Calculated properties

zinc-blende GaP, Tc on Ga's site, charge -1, spin 1/2, about C3v symmetry, nucleus: Ga with 4 P at 2.34 to 2.36 Å, 3.79 Å from the atom with the most spin, mean of 3 alike
functional: PBEsol on HSE06 geometries
remark: rough, as it's sensitive to the k-mesh; the isotropic part lacks core polarization
isotropic hyperfine parameter a(⁶⁹Ga): -12.3 MHz
dipolar hyperfine coupling T(⁶⁹Ga) (A∥ = A_iso + 2T): -0.89 MHz

wurtzite GaN, Pd incorporated on the Ga sublattice (Pd_Ga), charge -1, spin 1, about Cs symmetry, nucleus: Ga with 4 N at 1.95 to 1.96 Å, 5.13 Å from the atom with the most spin
functional: hybrid DFT (HSE06)
remark: the isotropic part lacks core polarization
isotropic hyperfine parameter a(⁶⁹Ga): 7.82 MHz
dipolar hyperfine coupling T(⁶⁹Ga) (A∥ = A_iso + 2T): 0.77 MHz